r²SCAN run on tetragonal NiPdGe in P4/nmm, #129, ε_[001] = +1%, uniaxial finished: mean transverse strain = -0.348 %